Calculated properties

## HgGa2Si6Se2 [P-3m1, #164], carriers: electrons
HSE06 results
HSE06 electron effective mass along the lightest direction without SOC: 0.23 m_e
largest principal electron effective mass (HSE06, no spin-orbit coupling): 7.65 m_e
assured electron DOS mass mde calculated with the HSE06 hybrid functional neglecting spin–orbit coupling: 2.14 m_e
electron Fermi surface complexity factor (HSE06, no SOC): 15.8
assured electron Fermi-surface complexity factor Nv*K* from non-SOC HSE06: 15.8
minimum vertical separation between the two lowest conduction bands near the CBM (HSE06 without SOC): 0.06 eV